First-principles data

[CHGNet 0.3.0 (machine-learned potential)] hexagonal Fe6MgGe6 in P6/mmm, (10-11) surface plane, 7.5 Å thick: surface formation energy = 0.69 J m-2
[PBEsol] Sr2LaMn2O7 in I4/mmm, neutral O vacancy (site 1 of 3), 48-atom cell, from the pure elements (remark: doubtful): E_form = 3.99 eV
[HSE06] KNaZnSe2 in C2/c: lattice constant a = 8.810 Å, length of lattice vector b = 11.83 Å, c = 6.776 Å, density = 3.344 g/cm3, mean NN distance = 2.710 Å, cell angle beta (conventional cell) = 126.6 deg
[optB86b-vdW] tetragonal NiTa in P4/nmm, (001) surface plane, 17.3 Å thick: electronic density of states near the Fermi level (within about 0.2 eV) = 0.756 states/eV per atom
[r2SCAN] orthorhombic PtLaSi2 in Cmcm: bulk modulus B0 = 124 GPa
[r2SCAN] cubic Mn12Ge2SnSi in Fm-3: ΔHf = -0.03 eV/atom
[r2SCAN+D3(BJ)] monoclinic BiSb3S2Te4 in Pm, nanosheet, 2-layer stack (remark: doubtful): CBM depth below vacuum = 4.26 eV
[rev-vdW-DF2] tetragonal Pd3Ca2Sb4 in I4/mmm: electronic density of states near the Fermi level (within about 0.4 eV) = 0.414 states/eV per atom
[mTASK] orthorhombic Al2Ga2P3Sb in Amm2, neutral P vacancy defect (v_P) (site 2 of 2), calculated in a cell of 32 atoms: calculated energy separation between the highest filled and lowest empty states = 0.000 eV
[PBEsol] 15R-zinc(II) sulfide in R3m, substitutional Bi on the Zn site (Bi_Zn) (site 4 of 5), 1/15 substitution: substitution energy E_sub = 2.99 eV
[HSE06] monoclinic zinc tungsten oxide, substitutional Zr on the W site (Zr_W), 1/8 substitution: calculated width of the largest electronic gap close to EF = 3.400 eV, calculated energy separation between the highest filled and lowest empty states = 0.703 eV, total spin moment ms of the cell = 2 Bohr magnetons, maximum local spin moment = 0.661 Bohr magnetons
[MACE-MPA-0 (machine-learned potential)] MoWVReS8 in Cm (remark: doubtful: it includes the strain energy of another functional's geometry): ΔHf = -0.73 eV/atom